Relaxed structures from a DFT study of Ir on Si's site at the 90° Shockley partial in Si (Fd-3m)

They can include metastable forms and reference structures, such as a clean host or a free molecule. Learned potentials proposed many of the starting structures, and made any amorphous part.

The defect in the dipole's cell (IrSi575, net moment 1 μB), relaxed in r2SCAN:
576
Lattice="18.8433 -18.9121 -0.0004 21.0148 18.9121 -0.0003 0 0 15.3992" pbc="T T T"
Si 23.084 -12.992 0.046
Si 18.671 -12.2 0.042
Si 25.257 -12.158 0.036
Si 11.927 -9.847 0.034
Si 14.166 -9.046 0.001
Si 30.717 5.797 0.046
Si 26.246 9.05 -0.001
Si 21.786 9.837 0.008
Si 28.487 9.855 0.036
Si 15.173 12.169 0.04
Si 21.006 -16.152 0.109
Si 16.554 -15.346 0.099
Si 16.455 -12.986 0.052
Si 7.466 -6.658 0.06
Si 9.698 -5.788 0.052
Si 9.691 -3.372 0.072
Si 31.777 -2.886 0.13
Si 5.062 -2.751 0.117
Si 35.357 2.76 0.113
Si 8.649 2.897 0.129
Si 30.728 3.381 0.067
Si 4.34 3.567 0.106
Si 32.947 6.666 0.053
Si 21.753 12.198 0.068
Si 17.344 13.004 0.051
Si 23.963 12.993 0.061
Si 17.242 15.356 0.109
Si 23.866 15.354 0.104
Si 19.42 16.159 0.12
Si 37.944 -0.394 0.207
Si 2.479 0.402 0.204
Si 4.736 -0.394 0.268
Si 35.686 0.404 0.268
Si 31.334 -0.608 0.534
Si 9.089 0.618 0.536
Si 29.063 -0.618 1.42
Si 11.361 0.629 1.423
Si 15.743 -0.397 1.686
Si 22.416 -0.387 1.744
Si 18.005 0.392 1.746
Si 24.679 0.401 1.682
Si 26.372 -5.925 1.838
Si 26.433 -3.586 1.797
Si 13.146 -3.473 1.823
Si 19.9 -3.541 1.821
Si 28.648 -2.9 1.781
Si 15.447 -2.742 1.815
Si 22.137 -2.736 1.809
Si 18.286 2.74 1.807
Si 24.975 2.746 1.808
Si 11.78 2.911 1.782
Si 20.521 3.541 1.815
Si 27.275 3.481 1.818
Si 13.995 3.597 1.798
Si 14.061 5.936 1.839
Si 22.88 6.637 1.835
Si 15.293 -9.836 1.931
Si 21.948 -9.843 1.916
Si 28.526 -9.798 1.861
Si 17.525 -9.053 1.917
Si 24.145 -9.037 1.904
Si 30.741 -6.787 1.858
Si 17.559 -6.691 1.873
Si 24.166 -6.693 1.861
Si 13.082 -5.853 1.88
Si 19.792 -5.9 1.863
Si 20.635 5.898 1.853
Si 27.338 5.861 1.874
Si 16.269 6.705 1.861
Si 9.689 6.798 1.857
Si 16.308 9.048 1.917
Si 22.885 8.974 1.922
Si 11.911 9.809 1.863
Si 25.11 9.832 1.937
Si 18.517 9.862 1.925
Si 17.693 -16.139 2.032
Si 19.891 -15.347 2.025
Si 13.09 -13.014 1.984
Si 19.786 -12.991 1.974
Si 15.317 -12.207 1.971
Si 21.984 -12.197 1.964
Si 10.81 -9.024 1.96
Si 10.823 -6.62 1.963
Si 32.919 -5.981 1.969
Si 6.302 -5.895 1.991
Si 32.858 -3.649 2.042
Si 6.236 -3.52 2.029
Si 34.986 -2.755 2.043
Si 8.458 -2.652 2.034
Si 31.958 2.66 2.03
Si 5.438 2.767 2.042
Si 34.179 3.526 2.024
Si 7.567 3.66 2.041
Si 7.51 5.992 1.967
Si 29.595 6.629 1.959
Si 29.606 9.034 1.96
Si 18.443 12.213 1.971
Si 25.088 12.204 1.982
Si 20.642 12.988 2.004
Si 20.534 15.355 2.041
Si 22.728 16.151 2.036
Si 1.406 -0.4 2.123
Si 39.014 0.414 2.123
Si 34.618 -0.409 2.216
Si 5.803 0.419 2.217
Si 8.083 -0.313 2.395
Si 32.338 0.323 2.394
Si 12.375 -0.303 3.417
Si 28.049 0.314 3.415
Si 25.755 -0.397 3.583
Si 14.67 0.408 3.586
Si 29.652 -3.747 3.732
Si 16.551 -3.538 3.746
Si 23.203 -3.53 3.738
Si 18.813 -2.751 3.742
Si 25.426 -2.74 3.714
Si 12.022 -2.645 3.74
Si 19.083 -0.4 3.677
Si 21.339 0.408 3.675
Si 28.399 2.655 3.736
Si 15.004 2.753 3.713
Si 21.61 2.759 3.738
Si 17.228 3.545 3.736
Si 23.873 3.543 3.74
Si 10.776 3.758 3.732
Si 18.638 -9.84 3.847
Si 25.229 -9.824 3.834
Si 20.854 -9.048 3.836
Si 27.427 -9.05 3.788
Si 14.196 -6.666 3.809
Si 20.885 -6.689 3.793
Si 27.427 -6.729 3.768
Si 29.646 -6.052 3.771
Si 16.451 -5.901 3.793
Si 23.1 -5.886 3.781
Si 17.341 5.906 3.777
Si 23.973 5.905 3.78
Si 10.784 6.063 3.77
Si 13.004 6.741 3.768
Si 19.563 6.72 3.78
Si 26.224 6.674 3.803
Si 13.012 9.061 3.789
Si 19.683 9.093 3.839
Si 26.251 9.055 3.847
Si 15.211 9.838 3.836
Ir 21.832 9.915 3.77
Si 16.554 -15.345 3.949
Si 16.455 -12.986 3.902
Si 23.084 -12.991 3.895
Si 18.671 -12.2 3.892
Si 25.257 -12.158 3.885
Si 11.927 -9.847 3.884
Si 14.166 -9.047 3.851
Si 7.468 -6.657 3.907
Si 9.7 -5.788 3.9
Si 9.692 -3.371 3.921
Si 30.728 3.382 3.918
Si 30.717 5.798 3.897
Si 32.947 6.667 3.903
Si 28.489 9.856 3.884
Si 15.173 12.172 3.888
Si 17.344 13.007 3.902
Si 23.953 12.983 3.916
Si 21.006 -16.149 3.958
Si 31.777 -2.886 3.98
Si 5.058 -2.755 3.967
Si 35.357 2.762 3.963
Si 8.649 2.897 3.978
Si 4.34 3.569 3.955
Si 21.711 12.222 3.984
Si 17.241 15.36 3.959
Si 23.856 15.354 3.955
Si 19.416 16.171 3.968
Si 4.732 -0.396 4.117
Si 37.942 -0.385 4.054
Si 2.477 0.405 4.052
Si 35.684 0.407 4.117
Si 31.334 -0.607 4.384
Si 9.09 0.618 4.385
Si 29.063 -0.618 5.27
Si 11.361 0.629 5.272
Si 15.744 -0.395 5.535
Si 24.678 0.404 5.533
Si 26.434 -3.586 5.647
Si 28.648 -2.9 5.631
Si 22.416 -0.386 5.594
Si 18.006 0.396 5.595
Si 11.78 2.911 5.63
Si 13.996 3.599 5.646
Si 28.527 -9.798 5.71
Si 30.741 -6.787 5.707
Si 17.559 -6.69 5.723
Si 24.166 -6.694 5.711
Si 13.082 -5.853 5.729
Si 19.792 -5.9 5.713
Si 26.372 -5.925 5.688
Si 13.147 -3.472 5.672
Si 19.901 -3.54 5.671
Si 15.448 -2.74 5.664
Si 22.137 -2.735 5.659
Si 18.288 2.745 5.657
Si 24.974 2.749 5.659
Si 27.274 3.483 5.668
Si 20.522 3.553 5.665
Si 14.064 5.938 5.686
Si 20.632 5.912 5.703
Si 27.337 5.864 5.723
Si 16.272 6.709 5.706
Si 22.85 6.728 5.685
Si 9.69 6.798 5.706
Si 16.308 9.052 5.746
Si 22.834 9.112 5.682
Si 11.912 9.809 5.711
Si 13.09 -13.013 5.834
Si 19.786 -12.991 5.824
Si 15.317 -12.206 5.821
Si 21.985 -12.197 5.814
Si 15.293 -9.836 5.781
Si 21.948 -9.843 5.766
Si 17.526 -9.053 5.767
Si 10.81 -9.024 5.811
Si 24.145 -9.037 5.754
Si 10.824 -6.619 5.812
Si 32.919 -5.98 5.818
Si 6.315 -5.885 5.838
Si 7.51 5.992 5.816
Si 29.594 6.63 5.809
Si 29.605 9.035 5.809
Si 18.516 9.869 5.755
Si 25.103 9.856 5.758
Si 18.441 12.221 5.823
Si 25.103 12.223 5.828
Si 17.693 -16.138 5.883
Si 19.891 -15.347 5.875
Si 32.858 -3.648 5.892
Si 6.24 -3.513 5.877
Si 34.986 -2.753 5.894
Si 8.462 -2.648 5.882
Si 31.958 2.66 5.88
Si 5.438 2.768 5.889
Si 34.178 3.528 5.874
Si 7.568 3.66 5.89
Si 20.618 13.063 5.874
Si 20.519 15.405 5.904
Si 22.728 16.159 5.89
Si 1.408 -0.393 5.973
Si 39.012 0.414 5.975
Si 34.619 -0.407 6.067
Si 5.803 0.42 6.064
Si 8.084 -0.31 6.244
Si 32.338 0.323 6.244
Si 12.374 -0.304 7.266
Si 28.049 0.314 7.265
Si 25.755 -0.396 7.433
Si 14.669 0.407 7.435
Si 19.083 -0.398 7.526
Si 21.339 0.411 7.524
Si 27.427 -9.05 7.637
Si 20.885 -6.689 7.642
Si 27.428 -6.731 7.617
Si 29.647 -6.052 7.62
Si 16.451 -5.901 7.643
Si 23.1 -5.886 7.631
Si 29.652 -3.747 7.582
Si 16.551 -3.538 7.595
Si 23.204 -3.53 7.587
Si 18.813 -2.749 7.591
Si 25.426 -2.74 7.563
Si 12.023 -2.645 7.589
Si 28.398 2.656 7.585
Si 15 2.75 7.563
Si 21.609 2.763 7.586
Si 17.222 3.541 7.586
Si 23.866 3.561 7.58
Si 10.776 3.758 7.582
Si 17.33 5.899 7.628
Si 23.962 5.932 7.62
Si 10.785 6.064 7.619
Si 13.006 6.741 7.615
Si 19.543 6.705 7.634
Si 26.219 6.681 7.648
Si 13.016 9.061 7.634
Si 23.084 -12.991 7.745
Si 18.671 -12.199 7.742
Si 25.258 -12.158 7.735
Si 11.927 -9.846 7.734
Si 18.639 -9.84 7.698
Si 25.229 -9.825 7.683
Si 14.167 -9.046 7.701
Si 20.855 -9.048 7.686
Si 14.196 -6.665 7.658
Si 9.702 -5.787 7.75
Si 30.717 5.798 7.746
Si 19.575 9.065 7.686
Si 26.235 9.06 7.689
Si 15.216 9.837 7.679
Si 21.782 9.867 7.676
Si 28.481 9.86 7.727
Si 15.17 12.171 7.739
Si 21.006 -16.148 7.809
Si 16.554 -15.345 7.8
Si 16.455 -12.985 7.752
Si 7.471 -6.654 7.756
Si 9.692 -3.37 7.77
Si 31.778 -2.886 7.83
Si 5.065 -2.746 7.816
Si 35.355 2.766 7.813
Si 8.649 2.898 7.828
Si 30.728 3.382 7.768
Si 4.34 3.568 7.804
Si 32.947 6.667 7.753
Si 21.749 12.225 7.759
Si 17.34 13.009 7.753
Si 23.965 13.003 7.759
Si 17.24 15.362 7.811
Si 23.868 15.363 7.804
Si 19.407 16.19 7.832
Si 37.937 -0.372 7.913
Si 2.479 0.407 7.904
Si 4.737 -0.39 7.968
Si 35.68 0.412 7.97
Si 31.335 -0.607 8.234
Si 9.089 0.619 8.234
Si 29.064 -0.619 9.119
Si 11.36 0.628 9.121
Si 15.744 -0.395 9.385
Si 22.415 -0.385 9.443
Si 18.007 0.396 9.445
Si 24.676 0.41 9.378
Si 26.373 -5.927 9.537
Si 26.435 -3.589 9.495
Si 13.147 -3.472 9.522
Si 19.9 -3.54 9.52
Si 28.649 -2.901 9.481
Si 15.448 -2.74 9.514
Si 22.137 -2.734 9.507
Si 18.287 2.745 9.507
Si 24.97 2.759 9.502
Si 11.778 2.91 9.481
Si 27.272 3.486 9.515
Si 13.992 3.596 9.497
Si 20.523 3.552 9.516
Si 14.057 5.935 9.537
Si 15.293 -9.836 9.631
Si 21.95 -9.843 9.616
Si 28.528 -9.798 9.559
Si 17.525 -9.053 9.617
Si 24.147 -9.038 9.604
Si 30.74 -6.788 9.558
Si 17.559 -6.69 9.573
Si 24.166 -6.694 9.56
Si 13.082 -5.853 9.579
Si 19.792 -5.899 9.562
Si 20.63 5.912 9.555
Si 27.334 5.867 9.57
Si 16.263 6.705 9.559
Si 22.861 6.707 9.558
Si 9.69 6.798 9.556
Si 16.286 9.049 9.605
Si 22.895 9.069 9.604
Si 11.913 9.808 9.559
Si 18.481 9.857 9.616
Si 25.125 9.85 9.626
Si 17.694 -16.134 9.735
Si 19.892 -15.345 9.726
Si 13.09 -13.012 9.685
Si 19.787 -12.99 9.674
Si 15.317 -12.206 9.671
Si 21.986 -12.197 9.664
Si 10.807 -9.023 9.658
Si 10.824 -6.619 9.662
Si 32.918 -5.981 9.67
Si 6.315 -5.885 9.688
Si 32.857 -3.65 9.743
Si 6.243 -3.512 9.727
Si 34.984 -2.755 9.745
Si 8.463 -2.648 9.732
Si 31.958 2.66 9.729
Si 5.439 2.77 9.74
Si 34.178 3.528 9.725
Si 7.568 3.661 9.74
Si 7.511 5.993 9.665
Si 29.592 6.632 9.657
Si 29.6 9.036 9.655
Si 18.442 12.211 9.669
Si 25.103 12.221 9.675
Si 20.637 13.01 9.692
Si 20.53 15.366 9.737
Si 22.728 16.156 9.737
Si 1.408 -0.396 9.822
Si 39.015 0.42 9.828
Si 34.617 -0.408 9.918
Si 5.804 0.423 9.916
Si 8.085 -0.31 10.094
Si 32.337 0.323 10.095
Si 12.373 -0.304 11.116
Si 28.05 0.314 11.112
Si 25.756 -0.398 11.275
Si 14.668 0.406 11.285
Si 29.651 -3.748 11.433
Si 16.551 -3.538 11.445
Si 23.203 -3.53 11.436
Si 18.813 -2.75 11.441
Si 25.426 -2.741 11.409
Si 12.023 -2.646 11.44
Si 19.083 -0.399 11.376
Si 21.339 0.408 11.374
Si 14.999 2.749 11.413
Si 28.398 2.657 11.432
Si 21.609 2.76 11.436
Si 17.221 3.539 11.436
Si 23.87 3.549 11.437
Si 10.774 3.758 11.432
Si 18.639 -9.84 11.547
Si 25.232 -9.825 11.534
Si 27.43 -9.05 11.488
Si 20.854 -9.048 11.535
Si 14.195 -6.665 11.509
Si 20.885 -6.689 11.492
Si 27.428 -6.731 11.468
Si 29.646 -6.053 11.471
Si 16.451 -5.901 11.493
Si 23.1 -5.887 11.48
Si 17.326 5.896 11.478
Si 23.969 5.913 11.478
Si 10.783 6.063 11.47
Si 13.002 6.74 11.467
Si 19.541 6.7 11.487
Si 26.223 6.677 11.502
Si 13.006 9.06 11.489
Si 19.573 9.059 11.534
Si 26.252 9.057 11.546
Si 15.202 9.836 11.535
Si 21.785 9.853 11.544
Si 16.455 -12.985 11.603
Si 23.085 -12.991 11.595
Si 18.671 -12.2 11.592
Si 25.258 -12.158 11.585
Si 11.924 -9.846 11.583
Si 14.164 -9.046 11.55
Si 7.471 -6.654 11.607
Si 9.702 -5.786 11.6
Si 9.693 -3.37 11.621
Si 30.727 3.382 11.616
Si 30.717 5.799 11.594
Si 32.947 6.667 11.603
Si 28.49 9.859 11.582
Si 15.171 12.169 11.589
Si 21.752 12.212 11.608
Si 17.344 13.003 11.601
Si 23.967 12.999 11.608
Si 21.007 -16.15 11.659
Si 16.554 -15.344 11.651
Si 31.777 -2.887 11.68
Si 5.064 -2.748 11.666
Si 35.358 2.761 11.663
Si 8.648 2.897 11.678
Si 4.341 3.569 11.655
Si 17.241 15.356 11.659
Si 23.868 15.359 11.653
Si 19.418 16.164 11.671
Si 4.737 -0.391 11.817
Si 37.943 -0.39 11.756
Si 2.48 0.404 11.754
Si 35.686 0.405 11.818
Si 31.333 -0.608 12.084
Si 9.089 0.619 12.085
Si 29.062 -0.618 12.969
Si 11.36 0.628 12.972
Si 15.743 -0.396 13.235
Si 24.681 0.395 13.225
Si 26.433 -3.586 13.345
Si 28.647 -2.9 13.33
Si 22.416 -0.389 13.291
Si 18.006 0.394 13.295
Si 24.979 2.736 13.347
Si 11.777 2.91 13.331
Si 13.992 3.596 13.347
Si 28.528 -9.798 13.413
Si 30.741 -6.788 13.408
Si 17.558 -6.69 13.423
Si 24.166 -6.694 13.41
Si 13.081 -5.853 13.429
Si 19.792 -5.9 13.412
Si 26.371 -5.924 13.387
Si 13.146 -3.473 13.373
Si 19.9 -3.541 13.37
Si 15.447 -2.741 13.364
Si 22.137 -2.737 13.357
Si 18.286 2.743 13.357
Si 20.523 3.548 13.366
Si 27.275 3.48 13.365
Si 14.056 5.934 13.387
Si 20.631 5.907 13.406
Si 27.34 5.861 13.42
Si 16.262 6.703 13.409
Si 22.865 6.695 13.411
Si 9.69 6.798 13.407
Si 11.914 9.808 13.415
Si 13.089 -13.014 13.534
Si 19.786 -12.992 13.523
Si 15.316 -12.206 13.521
Si 21.985 -12.198 13.514
Si 15.292 -9.836 13.48
Si 21.949 -9.844 13.465
Si 17.525 -9.053 13.466
Si 10.809 -9.023 13.511
Si 24.146 -9.038 13.453
Si 10.822 -6.619 13.513
Si 32.919 -5.982 13.519
Si 6.314 -5.887 13.539
Si 7.511 5.992 13.516
Si 29.596 6.629 13.507
Si 16.286 9.047 13.454
Si 29.604 9.034 13.509
Si 22.9 9.059 13.465
Si 25.127 9.846 13.479
Si 18.481 9.853 13.465
Si 18.443 12.207 13.52
Si 25.102 12.217 13.527
Si 20.641 12.997 13.545
Si 17.694 -16.141 13.583
Si 19.891 -15.348 13.575
Si 32.859 -3.65 13.593
Si 6.241 -3.515 13.577
Si 34.987 -2.756 13.593
Si 8.462 -2.649 13.583
Si 31.958 2.66 13.579
Si 5.439 2.769 13.591
Si 34.179 3.526 13.574
Si 7.568 3.66 13.591
Si 20.533 15.355 13.586
Si 22.729 16.151 13.587
Si 1.408 -0.4 13.672
Si 39.014 0.41 13.675
Si 34.619 -0.409 13.766
Si 5.804 0.421 13.766
Si 8.085 -0.311 13.945
Si 32.338 0.322 13.944
Si 12.373 -0.305 14.967
Si 28.049 0.313 14.964
Si 25.755 -0.398 15.131
Si 14.667 0.405 15.135
Si 19.082 -0.401 15.226
Si 21.339 0.404 15.223
Si 27.426 -9.049 15.338
Si 20.885 -6.69 15.342
Si 27.427 -6.729 15.317
Si 29.646 -6.052 15.32
Si 16.451 -5.901 15.343
Si 23.1 -5.887 15.33
Si 29.651 -3.747 15.282
Si 16.55 -3.539 15.295
Si 23.203 -3.53 15.287
Si 18.813 -2.752 15.291
Si 25.426 -2.741 15.262
Si 12.021 -2.647 15.29
Si 14.999 2.748 15.263
Si 28.399 2.655 15.284
Si 21.61 2.753 15.285
Si 17.221 3.537 15.286
Si 23.878 3.521 15.276
Si 10.776 3.758 15.283
Si 17.327 5.894 15.328
Si 23.986 5.874 15.308
Si 10.784 6.063 15.32
Si 13.004 6.74 15.318
Si 19.541 6.695 15.338
Si 26.227 6.669 15.349
Si 13.016 9.06 15.344
Si 18.638 -9.84 15.397
Si 25.229 -9.825 15.384
Si 20.854 -9.048 15.385
Si 14.195 -6.666 15.358
Si 19.574 9.054 15.382
Si 15.218 9.836 15.392
